DFT results

## Cs2 O7 Pa2 Sr1 (space group I4/mmm, tetragonal)
DFT-r2SCAN results
electron density of states mass: 23 m_e
effective density of conduction states at 300 K: 2.8e+21 per cm³
distance to the next conduction band: 0.00 eV
hole mass: 2.1 m_e
hole density of states mass: 3.2 m_e
effective density of valence states at 300 K: 1.4e+20 per cm³